When ruthenium dinitride(001) surface (Pnnm) is calculated with r2SCAN, the surface energy is 1.49 J/m².
When the (11-1) surface of Ba4CaMgSi8B4O28 (Cm) is calculated with r2SCAN, the surface energy is 1.18 J/m².
We ran r2SCAN on Ni₃Pt₄Ta (I4/mmm) (remark: the magnetic order is undecided) and found that its largest atomic moment is 0.83 μB, its magnetisation is 0.00 T, its size of the spin polarisation at Fermi level is 0.00 % and its lead of parallel spins over the best other order is -3 meV per magnetic atom.
When Au₃Li₂Sm (P4/mmm) is calculated with r2SCAN, the mean surface energy of the equilibrium shape is 0.79 J/m², the flatness of the equilibrium shape is 1, the elongation of the equilibrium shape is 1.06, the sphericity of the equilibrium shape is 0.96 and the formation energy of a 5 nm particle is -0.521 eV per atom.
When caesium hexafluorosilicate (Fm3̄m) is calculated with r2SCAN+rVV10, the net magnetic moment is 0.00 μB per atom.
When ZrTa9Si6 (Amm2) (no spin) is calculated with r2SCAN, the theoretical band gap is 0.00 eV.
We ran r2SCAN+rVV10 on barium calcium niobate (P3̄m1) and found that its volume is 14.6 Å³ per atom.
We ran r2SCAN on orthorhombic dinickel germanide and found that its density is 9.10 g/cm³, its energy above competing phases is 3 meV/atom, its cohesive energy is 4.65 eV/atom and its states at Fermi level is 0.51 per eV per atom.